Computed values

[DFT (r2SCAN)] HfTiC2 in R-3m: ρ = 9.17 g/cc, formation energy with respect to competing phases = 47 meV/atom, cohesive energy (E_coh) = 7.55 eV per atom, D(EF) = 0.12 per eV per atom
[r2SCAN+D4] joséite-B (Bi₄Te₂S): ρ = 8.06 g/cc, formation energy with respect to competing phases = 7 meV/atom, D(EF) = 0.02 per eV per atom [experiment: density 8.3 g/cm³ (joséite-B, measured on natural mineral)]
[DFT (r2SCAN)] In1 O4 W1 in #2: ρ = 8.41 g/cc, formation energy with respect to competing phases = 45 meV/atom, cohesive energy (E_coh) = 5.66 eV per atom
[r2SCAN+rVV10] In2 Na1 P1 Se2 in #119: ρ = 4.29 g/cc, formation energy with respect to competing phases = 45 meV/atom, cohesive energy (E_coh) = 3.31 eV per atom
[DFT (r2SCAN)] HfGeO4 in I41/a: ρ = 8.45 g/cc, formation energy with respect to competing phases = -14 meV/atom, cohesive energy (E_coh) = 6.42 eV per atom
[r2SCAN+U] Co1 K2 O2 in #14: ρ = 2.95 g/cc, formation energy with respect to competing phases = 7 meV/atom
[DFT (r2SCAN)] mullite-type Bi₂Al₄O₉: ρ = 6.22 g/cc, formation energy with respect to competing phases = -26 meV/atom, cohesive energy (E_coh) = 5.62 eV per atom [experiment: density 6.12 g/cm³]
[DFT (r2SCAN)] La4 Pt4 Sr1 in #87: ρ = 8.54 g/cc, cohesive energy (E_coh) = 5.57 eV per atom, D(EF) = 0.64 per eV per atom
[r2SCAN+rVV10] In1 P1 Se1 Zn1 in #160: ρ = 4.99 g/cc, formation energy with respect to competing phases = 20 meV/atom, cohesive energy (E_coh) = 3.22 eV per atom
[DFT (r2SCAN)] Ge3 Sc10 Te3 in #189: ρ = 5.11 g/cc, formation energy with respect to competing phases = 56 meV/atom, cohesive energy (E_coh) = 4.59 eV per atom, D(EF) = 0.53 per eV per atom
[DFT (r2SCAN)] In2 Pt5 in #66: ρ = 16.75 g/cc, formation energy with respect to competing phases = 48 meV/atom, cohesive energy (E_coh) = 5.16 eV per atom, D(EF) = 0.43 per eV per atom
[r2SCANh] Ga8 Mg3 N16 Pb1 Sn4 in #119, NSP calculation: ρ = 6.17 g/cc
[DFT (r2SCAN)] cubic CdIn₂S₄: ρ = 4.81 g/cc, formation energy with respect to competing phases = -36 meV/atom, cohesive energy (E_coh) = 3.33 eV per atom [experiment: density 4.93 g/cm³ (spinel)]
[r2SCAN+rVV10] Cs1 K3 in #194: ρ = 1.22 g/cc, cohesive energy (E_coh) = 0.88 eV per atom, D(EF) = 0.74 per eV per atom
[r2SCAN+rVV10] orthorhombic BiSbSe3 in Pnma: ρ = 6.72 g/cc, formation energy with respect to competing phases = 5 meV/atom, cohesive energy (E_coh) = 3.03 eV per atom
[r2SCANh] As2 Sr1 in #11: ρ = 5.08 g/cc, formation energy with respect to competing phases = 33 meV/atom
[r2SCANh] Ag8 Cd4 Fe1 S4 Se12 Sn3 in #8: ρ = 5.49 g/cc, formation energy with respect to competing phases = 29 meV/atom
[r2SCAN0] Cs24 O24 Pr7 W1 in #8: ρ = 5.02 g/cc, formation energy with respect to competing phases = 134 meV/atom
[DFT (r2SCAN)] Co8 Ge8 Ru1 Te7 in #1: ρ = 8.13 g/cc, formation energy with respect to competing phases = 172 meV/atom, cohesive energy (E_coh) = 3.78 eV per atom
[HSE06+D3] Bi1 S16 Te7 in #166: ρ = 4.79 g/cc, formation energy with respect to competing phases = 168 meV/atom
[DFT (r2SCAN)] Ir2 N1 Zr4 in #227: ρ = 10.58 g/cc, formation energy with respect to competing phases = -15 meV/atom, cohesive energy (E_coh) = 7.17 eV per atom, D(EF) = 0.74 per eV per atom
[r2SCAN+rVV10] Bi2 Nb3 S6 in #193: ρ = 5.95 g/cc, formation energy with respect to competing phases = -30 meV/atom, cohesive energy (E_coh) = 5.06 eV per atom, D(EF) = 0.34 per eV per atom
[DFT (r2SCAN)] B2 YZn in Pm-3m, no spin: ρ = 5.65 g/cc, cohesive energy (E_coh) = 3.18 eV per atom, D(EF) = 0.95 per eV per atom
[DFT (r2SCAN)] SrHfP2 in R-3m: ρ = 6.00 g/cc, formation energy with respect to competing phases = -55 meV/atom, cohesive energy (E_coh) = 5.16 eV per atom, D(EF) = 0.09 per eV per atom
[r2SCAN+rVV10] Sc2 Te3 in #70, NSP calculation: ρ = 5.29 g/cc, cohesive energy (E_coh) = 4.63 eV per atom [experiment: Sc2 Te3 (phase not stated): density 5.29 g/cm³, cohesive energy 4.38 eV per atom (heats of formation)]
[rev-vdW-DF2] Sb2 Si1 Te4 in #166: ρ = 6.10 g/cc, formation energy with respect to competing phases = 72 meV/atom
[r2SCAN+rVV10] Br6 Cs2 Hg1 Pt1 in #139: ρ = 5.63 g/cc, formation energy with respect to competing phases = 31 meV/atom, cohesive energy (E_coh) = 2.85 eV per atom
[DFT (r2SCAN)] Mo54N in P-4m2, no spin: ρ = 10.10 g/cc, cohesive energy (E_coh) = 5.59 eV per atom, D(EF) = 0.576 per eV per atom
[r2SCAN+rVV10] LuTe3 in Cmcm: ρ = 7.96 g/cc, formation energy with respect to competing phases = 30 meV/atom, cohesive energy (E_coh) = 3.96 eV per atom, D(EF) = 0.20 per eV per atom
[DFT (r2SCAN)] Ba5 Ir4 O18 Sn1 in #1: ρ = 6.96 g/cc, formation energy with respect to competing phases = 110 meV/atom, cohesive energy (E_coh) = 5.07 eV per atom
[r2SCAN+rVV10] Ag2 Be1 S4 Si1 in #82: ρ = 4.19 g/cc, formation energy with respect to competing phases = -4 meV/atom, cohesive energy (E_coh) = 4.08 eV per atom
[r2SCAN+rVV10] Ag1 S2 in #205: ρ = 4.89 g/cc, formation energy with respect to competing phases = -41 meV/atom, cohesive energy (E_coh) = 3.18 eV per atom, D(EF) = 0.44 per eV per atom